trigonal Au4Cd3Zn (P-3m1) by r²SCAN, from the Fermi surface => ⟨ωp⟩ 7.17 eV
tetragonal Rb2KBi3O9 (P4/mmm) by r²SCAN, from the Fermi surface => ⟨ωp⟩ 2.47 eV